* OH-terminated amorphous HfO2 (6.7 OH nm⁻²), inhibitor layer of imidazole (bound by imidazole + OH* → C3H3N2* + H2O), in-plane cell area 1.19 nm²: optB88-vdW//r²SCAN+rVV10 (remark: r2SCAN+rVV10 missed its lab check on layers' densities and losses; one patch of a glass that a learned potential made) incremental reaction energy per molecule from 0 to 0.8 molecules per nm² 0.05 eV, incremental reaction energy per molecule from 0.8 to 1.7 molecules per nm² 0.45 eV, incremental reaction energy per molecule from 1.7 to 2.5 molecules per nm² -0.08 eV
* a single Co adatom at a B step (with a triangular microfacet) of Al(111): r²SCAN+rVV10 (remark: this method missed its lab check on barriers; the adatom is metastable, as it's lower once it enters or rearranges the surface; it may sink or react before it hops) Ed on the upper terrace (hop mechanism) 0.138 eV, Ea for step descent by hopping (initial state at the upper step edge) 0.582 eV, EES (hopping), descent saddle relative to terrace saddle 0.444 eV, downhill exchange barrier at the step, from the upper edge 0.106 eV, Ehrlich–Schwöbel barrier via atomic exchange (saddle-point energy at the step minus that on the terrace) -0.032 eV
* bare W(110), (cyclopentadienyl)tris(dimethylamido)hafnium adsorbed on a full inhibitor layer of trimethoxy(phenyl)silane (bound by SiPh(OMe)3 → SiC9H13O3* + ½ H2; 1.3 per nm²), less one molecule per cell,, 1.48 nm² cell: r²SCAN+rVV10 (remark: not checked against measurements) adsorption energy of the intact molecule, negative when bound -1.80 eV
* non-crystalline In–Ga–Zn oxide with [In]:[Ga]:[Zn] = 4:2:3, In atom (with a share of the trapped electrons; neighbours O at 2.15, 2.19 and 2.35 Å; H at 2.09 Å; nearest metal In at 2.75 Å; 1.44 Å from the defect) at an O vacancy holding one H (charge -1; as H on metal; the missing O was bonded to 3 In; nearest metals In at 1.4 Å, In at 2.1 Å, In at 2.3 Å, Zn at 2.9 Å and Zn at 3.3 Å): LAK ΔSCF on r²SCAN geometries (remark: not checked against measurements; a learned potential made the glass; it may ionize in a larger cell; metals trap two of the electrons, and in HSE06 such forms are almost never as stable as charge +1; without the cell's charged background, about 0.2 eV higher per unit of positive charge) EB(In 3d) − ⟨EB(In 3d, defect-free film)⟩ -0.24 eV
* NH2/Si(100)-(2×1)-F (one F bonded to each dimer atom), molecularly adsorbed at 0.85 per nm²: RPBE-D3//r²SCAN+rVV10 (remark: not checked against measurements; at best metastable, as a reacted form is lower in r2SCAN+rVV10; a bond of the surface opens) Ead (negative values indicate attraction to the surface) -2.26 eV
* tetragonal (P42/nmc) ZrO2:Gd with Gd at a cation-site fraction of 12.5% and compensating V_O at an O-site fraction of 3.12%, no applied stress, one SQS realization with cell contents Zr28Gd4O62: r²SCAN+rVV10 average QTAIM atomic charge of Gd 2.22 e, average QTAIM atomic charge of Zr 2.69 e, average QTAIM atomic charge of O -1.36 e
* 2H-MoS2 (space group P63/mmc) with V replacing 4.17% of the Mo atoms (7.7×10²⁰ cm⁻³), layered bulk, neutral dopants in a periodic supercell, undoped r2SCAN+rVV10 lattice parameters, without SOC: LAK on r²SCAN+rVV10 geometries (remark: not checked against measurements) number of valence-band holes per acceptor 1
* gas-phase dissociative ionization e⁻ + i-C4H10 → tBu + H⁺ + 2 e⁻, parent molecule: isobutane: CCSD(T)//ωB97X-D3(BJ) thermochemical reaction threshold ΔE(0 K) 17.70 eV
* Hf(OMe)4 adsorbed on α-cristobalite SiO2(101) with 4.9 single silanols per nm², coverage 0.61 per nm², intact: RPBE-D3//r²SCAN+rVV10 (remark: the same calculation in r2SCAN+rVV10 missed its lab check; counts from the monomer, though the vapour can be largely dimers) Ead (negative values indicate attraction to the surface) -1.15 eV
* aqueous [Zn(C2H8N2)2(H2O)2]²⁺, octahedral, singlet, ligand bound by 4 amine N; ligand, in any protonation state: ethylenediamine: B3LYP-D4/C-PCM with no outer waters bond length r(O-H) at the H bearing the most positive charge 0.970 Å, vibrational zero-point energy 728.9 kJ mol⁻¹, co-ordination number of the zinc centre 6
* (0001) face of ruthenium with 25% of its hcp hollows filled by oxygen in a 2×2 superstructure, C atom (in C7H5O2Ru; bonded to H, 2 C and Ru; one of 5 alike) of reacted RuCpEt(CO)2 (split into C7H5O2Ru (on Ru) and C2H5 (on Ru)), surface coverage 0.99 nm⁻²: RPBE ΔSCF on r²SCAN+rVV10 geometries (remark: its lab check passed, but had no case like this; other products may be lower) BE(C 1s) relative to the Fermi edge with single-line experimental calibration 284.69 eV
* gas-phase ligand exchange MoH2Cp2 + Zn(C2H5)2 → MoH(C2H5)Cp2 + ZnH(C2H5): ωB97X-D3(BJ) r(Mo–C) for the bond formed in the first product 2.24 Å, Mayer's bond order for the new molybdenum-carbon bond in the first-listed product 0.94, net atomic charge of Mo in the first product by Hirshfeld partitioning 0.42 e, Zn–H internuclear separation for the new bond in the second-listed product 1.54 Å, Mayer bond index for the Zn-H bond formed in the second product 0.94, net charge on Zn in the second product from Hirshfeld population analysis 0.41 e
* the reaction cyclo[C(CH2CH3)CH2CH2CH2CH2]* → cyclo[C(CH2CH3)CH2CH2CH2CH]* + H* on Ir(111): rev-vdW-DF2 (remark: not checked against measurements) ΔE_rxn (species adsorbed separately) -0.50 eV
* gallium zinc oxide (amorphous, 1 Ga per 1 Zn), O atom (bonded to 1 Ga and 3 Zn at 1.93 to 2.06 Å), pristine, quenched model 2: r2SCAN meta-GGA (remark: such values missed their lab check; a learned potential made the glass) oxygen-17 quadrupolar coupling C_Q 2.23 MHz, η (EFG) 0.81
* substitutional F at the O site in a-InGaZnO with In:Ga:Zn = 2:1:3, O site originally coordinated by two Zn at 1.98 and 2.08 Å and two In at 2.17 and 2.22 Å: HSE06 hybrid DFT (remark: a learned potential made the glass; not checked against measurements; one site in one model; in a larger cell the conduction band may take its electrons) (+/-) transition level below the conduction band -1.18 eV
* BaMgSi (space group P4/nmm), r2SCAN structure: r2SCAN meta-GGA (remark: its Fermi surface is small, so slight doping could change this greatly) average Fermi velocity 4.53 ×10⁵ m/s
* amorphous InGaZnO4 generated with a cooling rate of 3 K/ps, O atom (bonded to 2 In and 2 Ga; to 2 In and 1 Ga without the defect; 3.41 Å from the defect) at interstitial H (charge -1; as a hydroxyl; nearest metals Ga at 2.4 Å, In at 2.5 Å, Zn at 2.6 Å, In at 2.6 Å and Ga at 3.5 Å): HSE06 on r²SCAN geometries (remark: such values missed their lab check; a learned potential made the glass; metals trap two of the electrons, and in HSE06 such forms are almost never as stable as charge +1; includes a lasting rearrangement of the glass) oxygen-17 quadrupolar coupling C_Q -1.58 MHz
* single hydrogen atom at an oxygen vacancy site in amorphous In-Ga-Zn oxide, cation ratio In:Ga:Zn = 1:2:1, mean across sites: HSE06 hybrid DFT (remark: a learned potential made the glass; not checked against measurements; the RPA puts such levels lower in energy; some of its traps are shallow in r2SCAN, and may ionise in a larger cell) (+/-) transition level below the conduction band -0.55 eV, thermodynamic transition level ε(+1/-1) measured downwards from the CBM, after any downhill hop in each charge state -0.66 eV
* the gas-phase reaction MoO(OtBu)4 → MoO(OH)(OtBu)3 + Me2C=CH2: ωB97M(2)//PBE0-D3(BJ) (remark: not checked against measurements) ΔH‡ (298 K), one step 186.9 kJ mol⁻¹
* CH3F* → CH3* + F* on Rh(111): harmonic transition-state theory on r²SCAN+rVV10//rev-vdW-DF2 (remark: the same calculation in rev-vdW-DF2 missed its lab check on barriers; only an estimate, as no saddle converged; the slab's lower magnetic state isn't used) base-10 logarithm of the forward reaction rate constant in s⁻¹ at 200 °C 2.8, base-10 logarithm of the forward reaction rate constant in s⁻¹ at 300 °C 4.3, base-10 logarithm of the forward reaction rate constant in s⁻¹ at 400 °C 5.3, log₁₀(k_−1/s⁻¹), reverse step, per site with θ = 1 for each reacting adsorbate, T = 300 °C -1.5, log10 of the reaction probability per incident gas molecule at 300 °C -7.1
* polar orthorhombic (Pca21) ZrO2 with Mn on 3.12% of the cation sites and compensating vacancies on 1.56% of the O sites, stress-free, one quasi-random Zr31MnO63 cell, single domain, axis 1 the long one and 3 along the polarization as counted from fluorite: DFT-LDA (remark: not checked against measurements) 33 component of the piezoelectric strain tensor d -3.2 pm/V, 31 component of the piezoelectric strain tensor d -0.4 pm/V, 32 component of the piezoelectric strain tensor d -3.2 pm/V, 15 component of the piezoelectric strain tensor d -1.9 pm/V, 24 component of the piezoelectric strain tensor d 9.5 pm/V, piezoelectric strain coefficient d33,f of a laterally clamped film, along c -4.46 pm/V
* La,Ta-codoped polar orthorhombic Hf0.5Zr0.5O2 (Pca2₁) with 3.12% La and 3.12% Ta on the cation sites, zero external stress, one special quasi-random Hf15Zr15LaTaO64 cell, domain-wall-free switching with interchange of the spacer and polar layers: r2SCAN meta-GGA (remark: not checked against measurements) energy difference between the reversed and initial states at fixed dopant positions -0.1 meV per formula unit, half the switched polarization along c 50.7 μC/cm2
* Ta3Al2C (space group P4132), r2SCAN structure: r²SCAN + SOC + Boltzmann transport with a constant mean free path (remark: not checked against measurements) relative resistivity change in a transverse magnetic field (orbital effect, averaged over three axes, B times mean free path of 100 T nm) 4.8 %, relative resistivity change in a transverse magnetic field (orbital effect, averaged over three axes, B times mean free path of 1000 T nm) 150 %, orbital Δρ/ρ (B ∥ I, three-axis average, Bℓ = 100 T nm) 1.7 %, orbital Δρ/ρ (B ∥ I, three-axis average, Bℓ = 1000 T nm) 21 %
* Br_S point defect in suspended monolayer 2H-WS2: dielectric-dependent range-separated hybrid r²SCAN (remark: a further charge may be stable) lowest-energy charge state for a mid-gap Fermi level 1 e, q_max (stable charge states) 1 e, lowest accessible stable charge state q -1 e
* a-Si3N4 with 4.3 NH2/nm² and 4.3 NH/nm², reaction NH2* + EtSH → SEt* + NH3 (EtSH = ethanethiol), in-plane cell area 1.16 nm²: rev-vdW-DF2//r²SCAN+rVV10 (remark: r2SCAN+rVV10 missed its lab check on barriers; its edge-sharing tetrahedra may be unusually reactive; one patch of a glass that a learned potential made; the slab has a lower form) Ea from the adsorbed state 1.01 eV, ETS relative to the separated reactants 0.39 eV
* CHCC* decomposition to CH* + C2* on an Si-terminated IrSi(011) slab with axes labelled so that b < a < c: optB88-vdW//rev-vdW-DF2 (remark: not checked against measurements) ΔE_rxn (species adsorbed separately) 0.82 eV
* Pt(111)/wz-Al0.67Sc0.33N(0001)/Pt(111) heterostructure under short-circuit conditions, 8 cation planes thick, ordered alloy with zigzag chains of the rarer cation, fcc Pt strained to fit the film, abrupt single-domain model, with 2/3 N added for each outermost cation at its top interface, at the top electrode: LDA on r²SCAN+rVV10 geometries (remark: the same calculation in r2SCAN+rVV10 missed its lab check; an electrode reconstructed; includes any change in the interface's bonding) ΔΦB for electrons (P away from electrode − P toward electrode) 0.11 eV
* gaseous Ga(O2CH), name: (formato)gallium: binary-encounter-Bethe (BEB) theory on Hartree-Fock orbitals with an ωB97M-V threshold (remark: not checked against measurements) total electron impact ionisation cross-section at 10 eV 0.0617 Å², total electron impact ionisation cross-section at 12 eV 0.373 Å², total electron impact ionisation cross-section at 15 eV 1.00 Å², total electron impact ionisation cross-section at 20 eV 2.32 Å², total electron impact ionisation cross-section at 30 eV 4.48 Å², total electron impact ionisation cross-section at 50 eV 6.54 Å²
* monoclinic HfZrO4 (space group Pc), nitrogen in an interstitial position, polar orthorhombic phase, Hf and Zr in alternate (001) planes, charge +1, atom: Hf with 6 O at 2.06 to 2.24 Å and 1 N at 2.17 Å, 2.2 Å from the defect: PBEsol ΔSCF on r²SCAN geometries (remark: such values missed their lab check, which had only other elements; the frozen core may make Hf's shifts 10 to 20% too large) Hf 4f core-level shift relative to the perfect crystal -0.11 eV
* zincite (ZnO), zinc-site vacancy complexed with copper substituting for zinc, charge 0, spin 3/2, about C1 symmetry, nucleus: Cu with 4 O at 1.82 to 1.94 Å, part of the defect and with the most spin: DD-PBE0 on HSE06 geometries (remark: transition-metal guests' couplings missed their lab check; sensitive to the k-mesh; much of the isotropic part may be the PAW potential's error; rough, as it's sensitive to the k-mesh; the orbital term is left out, and may be large) copper-63 isotropic hyperfine parameter -161 MHz
* OSG (SiCOH) with one methyl group per Si atom (modeled as Si22C22O33H66), reaction Si-CH3 + NH3 → Si-NH2 + CH4 of one molecule with one Si-CH3 bond, initial state with the molecule next to the bond, one site chosen for a low-lying TS, bond length 1.84 Å, attacked Si neighbors: 3 O + 1 C, leaving C neighbors: 3 H + 1 Si, angles to the bond: 111°, 111°, 112°: r²SCAN+rVV10 (remark: the glass is a bond-switching model) interatomic distance from the attacked Si center to the leaving-group C 1.84 Å, internuclear distance r between the attacked silicon and the nitrogen of the attacking molecule 4.15 Å, N(molecule)–H(transferred) distance 1.02 Å, d(C_leaving–H_transferred) 3.42 Å
* O_Se point defect in 1L Janus WSSe (2H), free-standing: HSE06 hybrid DFT (remark: such sites, shapes and spins missed their lab check) spin magnetic moment per supercell, charge state 0 0.0 μB, nearest-neighbour O–W distance in charge state 0 2.05 Å, Bader charge of the O atom in charge state 0 -1.16 e